Simulation summary

HfCp2Cl adsorbed on Hf/N-terminated HfN(100) | rev-vdW-DF2 | shortest adsorbate-to-substrate Hf–N bond distance: 2.22 Å | minimum Hf-Hf bond length between adsorbate and surface: 2.99 Å | shortest adsorbate-to-substrate C–Hf bond distance: 2.39 Å | shortest adsorbate-to-substrate Cl–Hf bond distance: 2.59 Å | maximum Hf–C bond distance in the adsorbate: 2.49 Å | longest carbon-carbon bond length in the adsorbate: 1.49 Å